Crystal	Space group	Case	Method	Remark	Result
(CH3)3CNH2* → CH3C(CH2)(CH3)NH2* + H* on Mo(110) precovered with 1.8 CH2CHCHCH2/nm²	-	1.12 nm² cell	rev-vdW-DF2	this method missed its lab check on clean surfaces' barriers; the layer has a lower arrangement that the search missed; any barrier to entering the layer is left out	transition-state energy relative to the gas-phase reactant -0.54 eV
(2×1)-reconstructed Si(100) surface with one Si–OH and one Si–H per dimer, all Si–OH on the same side of the row	-	N atom (bonded to 2 C and Al; one of 2 alike) of intact adsorbed Al(NMe2)3, coverage 0.85 per nm²	r²SCAN ΔSCF on r²SCAN+rVV10 geometries	its lab check passed, but had no case like this; the surface is metastable, as it has a lower form; at best metastable, as a reacted form is lower	EB(N 1s) (adsorbate-free surface E_vac = 0, calibrated to one experimental line) 401.69 eV
cubic GaSb	-	copper on the gallium site (Cu_Ga), charge -2, no free-carrier scattering	r²SCAN + T-matrix and Boltzmann transport	this method missed its lab check on dopants that give free carriers; the defect's scattering is probably a little low	κ_lat(300 K) at a defect concentration of 1×10¹⁷ cm⁻³ 36.2 W/m-K; phononic thermal conductivity at 300 K with 1 × 10¹⁸ defects per cubic centimeter 36.2 W/m-K; lattice heat conductivity for 1 × 10¹⁹ defects per cubic centimeter at 300 K 35.4 W/m-K; phonon thermal conductivity at 300 K and a defect density of 1 × 10²⁰ cm⁻³ 30.1 W/m-K; lattice thermal conductivity (LTC) with 1 × 10^21 defects/cm^3 at T = 300 K 16.6 W/m-K
diffusion of the pair of substitutional S and a vacancy on Al sites along the coincidence interface of Al3Sc(111) with N-terminated WC-type TaN(0001)	-	matched at 1:4 surface cells, rotated by 0°, TaN strained by -1.6% and -1.6%	r2SCAN meta-GGA	this method missed its lab check; an idealized interface; a lower path may exist	activation energy for migration along [10-1] 1.63 eV; activation energy for migration along [-12-1] 1.63 eV; lowest-direction migration energy relative to bulk 0.23 eV; migration barrier in the easiest direction minus the bulk's, plus the segregation energy -0.89 eV
thermal ALD of NiAl on Al-terminated NiAl(100) from Ni(CO)4, then Al(CH3)3	-	doses: 10 Pa for 2 s then 100 Pa for 10 s, with 5 s purges	a mean-field microkinetic model on optB88-vdW//rev-vdW-DF2 (worse than guessing on published processes)	this model missed its lab check; growth from the precursor alone may be false; the model has no sink for the precursor's carbon, so any that stays limits growth; saturation is unsure, as dense layers rebuild the surface; no growth of NiAl, with solid C favoured; that may be false, as this functional puts deposition too far uphill; the precursor alone deposits more if its residues can form a compound	net Al deposition per ALD cycle at 200 °C 0.0068 atoms/nm²; net Ni deposition per ALD cycle at 200 °C 0.00 atoms/nm²
cubic HfC	Fm-3m	Pt dissolved, rich limits set by the pure elements or spontaneous vacancies, ignoring other compounds	RPBE on r²SCAN geometries	not checked against measurements	Q_int (equilibrium, Hf-rich, from the most stable site) 6.58 eV; Q_int (equilibrium, C-rich, from the most stable site) 6.22 eV
4H-SiC	P63mc	B on C's site next to Ge on Si's site, 4H polytype, charge +1, spin 1, on the hexagonal site of Si and the quasi-cubic site of C, about C1 symmetry, nucleus: Ge with 3 C at 1.94 to 1.96 Å and 1 B at 2.04 Å, part of the defect, 2.04 Å from the atom with the most spin	DD-PBE0 on HSE06 geometries	the ground state is unsure; the isotropic part lacks core polarization	isotropic ⁷³Ge hyperfine constant 4.85 MHz; uniaxial part (A∥ − A_iso)/2 of the Ge-73 hyperfine tensor -4.21 MHz
4H-SiC(11-20):H surface	-	neutral S atom on C's site, 1.07 nm² cell	HSE06-D3(BJ)//r²SCAN+rVV10	r2SCAN+rVV10 missed its lab check	segregation energy from the fifth atomic layer to the second atomic layer (negative if favourable) -0.74 eV; E(layer 3) − E(layer 5), negative if segregation is favourable -0.02 eV
amorphous In-Ga-Zn-O (In:Ga:Zn = 1:4:1)	-	Ga atom (bonded to 4 O; to 5 O without the defect; 3.75 Å from the defect) at an O vacancy (charge 0; the missing O was bonded to 2 Ga and 1 Zn; nearest metals Ga at 1.5 Å, Ga at 1.6 Å, Zn at 2.7 Å, Ga at 3.0 Å and Ga at 3.5 Å)	r2SCAN meta-GGA	such values missed their lab check; a learned potential made the glass	⁷¹Ga NMR quadrupolar coupling parameter C_Q 20.6 MHz; EFG tensor asymmetry 0.89
amorphous In-Ga-Zn-O (In:Ga:Zn = 2:1:2)	-	O atom (bonded to 1 In and 3 Zn; 3.78 Å from the defect) at an O vacancy (charge +2; the missing O was bonded to 2 In, 1 Ga and 1 Zn; nearest metals Ga at 1.6 Å, Zn at 1.9 Å, In at 2.5 Å, In at 2.7 Å and In at 3.3 Å)	HSE06 on r²SCAN geometries	such values missed their lab check; a learned potential made the glass; includes a lasting rearrangement of the glass	¹⁷O quadrupolar coupling constant C_Q 1.93 MHz
gas-phase formation of In(SiCl3)F2 and HF from InF3 and SiHCl3 by silylation	-	-	ωB97M-V//ωB97X-D3(BJ)	-	ratio of the Eckart tunneling-corrected to the uncorrected rate constant for the highest TS at 100 °C 1.1; ratio of the Eckart tunneling-corrected to the uncorrected rate constant for the highest TS at 200 °C 1.1; ratio of the Eckart tunneling-corrected to the uncorrected rate constant for the highest TS at 300 °C 1.1; ratio of the Eckart tunneling-corrected to the uncorrected rate constant for the highest TS at 400 °C 1
bixbyite In2O3	Ia-3	vacancy on O's site, neutral	r²SCAN + T-matrix	not checked against measurements; a lower structure may have been missed; this charge state may not be the stable one	lowest phonon scattering resonance frequency (sharp or broad) from phase-shift analysis 2.0 THz
monoclinic HfO2(010) between TiN(001) electrodes with 7.5 more O per nm²	-	added O atom (bonded to 5 Ti at 2.09 to 2.23 Å; 2.4 Å into the electrode from the electrode's outer plane) at interstitial O (2.4 Å into the electrode from the electrode's outer plane) in a stack	LAK ΔSCF on r²SCAN geometries	atoms' shifts narrowly missed their lab check; one small model of the interface; includes a wider rearrangement of the stack	O 1s CEBE (zero at EF, scale calibrated to one measured line) 530.88 eV
(001) face of germanium (2×1 structure, rest of the surface covered with Cl)	-	band of the antisymmetric Si-H stretch of SiH3 bonded to Ge (2 modes per cell) at the reacting site after the step SiH4(g) → SiH3* + H* (at the two atoms of one dimer (bare Ge and bare Ge)), 2.6 nm² cell	rev-vdW-DF2	the product may have lower forms	intensity-weighted mean harmonic frequency 2192 1/cm
amorphous indium zinc oxide with an atomic In:Zn ratio of 2:1	-	O atom (neighbours In at 2.04 Å (which has 5 O), In at 2.10 Å (5 O), In at 2.20 Å (5 O); 2.56 Å from the defect) at an O vacancy holding one H (charge +1; as H on metal; the missing O was bonded to 3 In and 1 Zn; nearest metals In at 2.3 Å, In at 2.4 Å, In at 2.4 Å, Zn at 2.7 Å and In at 2.9 Å)	HSE06 ΔSCF on r²SCAN geometries	not checked against measurements; a learned potential made the glass; the structure isn't a minimum in HSE06; includes a lasting rearrangement of the glass; without the cell's charged background, about 0.2 eV higher per unit of positive charge	O 1s XPS binding energy shift vs. the mean over O atoms in the defect-free film -0.34 eV
hydroxylated monoclinic ZrO2(-111), with 4.5 bridging OH per nm²	-	reaction O-Ti(NMe2)3* + H2O → O-Ti(NMe2)2(OH)* + HNMe2 (co-reactant's ligand exchange; following O-H* + Ti(NMe2)4 → O-Ti(NMe2)3* + HNMe2; the grafted Ti is bonded to two O of the surface), 1.33 nm² cell	r²SCAN+rVV10	not checked against measurements; includes a rearrangement after desorption	desorption energy of the gaseous byproduct -0.09 eV
bare wurtzite ZnO(10-10)	-	surface O atom (bonded to H and 3 Zn; 0.1 Å below the adsorbate-free surface's top heavy atom) beside reacted acetylacetone (enol) (split into C5H7O2 (on Zn) and H (on O)), coverage 0.75 per nm²	r²SCAN ΔSCF on r²SCAN+rVV10 geometries	other products may be lower	EB(O 1s) (adsorbate-free surface E_vac = 0, calibrated to one experimental line) 537.54 eV; O 1s binding energy shift relative to the substrate peak 2.07 eV; initial-state component of the O 1s binding energy shift with respect to the substrate line 0.96 eV; final-state relaxation term in BE(O 1s) − BE(substrate O 1s) 1.11 eV
beta-Si3N4	P63/m	O on N's site next to interstitial H, on the N site with 3 Si neighbours at a mean 1.74 Å, net spin 1 μB at charge -1 and 0 μB at charge -2, in a metastable form at charge -1	DD-r²SCAN	one charge is never the lowest (negative U); it has rearranged away from the named sites; the pair isn't bound at some charges	offset ΔQ of the potential energy curve minima for charge states -1 and -2 5.24 amu^½ Å; max. atomic displacement, -1/-2 0.94 Å
gas-phase dissociative electron attachment e⁻ + AlMe2(acac) → AlMe(acac)⁻ + CH3	-	acac: acetylacetonato	CCSD(T)//ωB97X-D3(BJ)	not checked against measurements; a ground state's spin is unsure	thermodynamic energy threshold E_thr at 0 K 2.90 eV
α-cristobalite SiO2(101) with 4.9 single silanols per nm², after adding 2.5 HCl per nm²	-	one impact of a neutral 25 eV Ar atom, incident along the normal, on a line that passes 1.64 Å from O 0.3 Å below the top and 1.97 Å from H at the top, slab at 0 K, depths below the host's highest atom, negative above it	r²SCAN molecular dynamics	one trajectory, not a mean	projectile depth at 1.2 fs -3.95 Å; projectile depth at 7.1 fs -3.30 Å; projectile depth at 13 fs -2.65 Å; projectile depth at 18.9 fs -2.00 Å; projectile depth at 24.9 fs -1.35 Å; projectile depth at 30.8 fs -0.71 Å
amorphous In-Ga-Zn oxide (In:Ga:Zn = 10:1:1)	-	H atom (neighbours In at 1.95 Å (which has 4 O), In at 2.02 Å (4 O); nearest O at 2.72 and 2.80 Å) at an O vacancy holding one H (charge +1; as H on metal; the missing O was bonded to 4 In; nearest metals In at 2.1 Å, In at 2.1 Å, In at 2.5 Å, In at 2.9 Å and Zn at 3.7 Å)	HSE06 on r²SCAN geometries	such values missed their lab check, which had only other elements; a learned potential made the glass	electric quadrupole coupling constant C_Q of the ²H nucleus 0.041 MHz; EFG tensor asymmetry 0.56
m-HfO2	-	yttrium-titanium pair (Y_Hf–Ti_Hf), charge 0, spin 1/2, about C1 symmetry, nucleus: O with 1 Ti at 1.87 Å, 1 Hf at 2.13 Å and 1 Y at 2.46 Å, 2.26 Å from the atom with the most spin	HSE06 hybrid DFT	a lower, rearranged state exists	Np↑ − Np↓ in the atom's PAW sphere 0.240 electrons
gas-phase dissociation CuCp(CO) → Cu(CO) + Cp	-	-	CCSD(T)//ωB97X-D3(BJ)	not checked against measurements	bond dissociation energy D_0 4.31 eV
initially bare Si0.5Ge0.5(100), with buckled dimers (p(2×2)), after adsorbing 1.6 H per nm²	-	1.23 nm² cell	r²SCAN+rVV10	one random arrangement of the alloy	number of back bonds broken in the simulation cell 0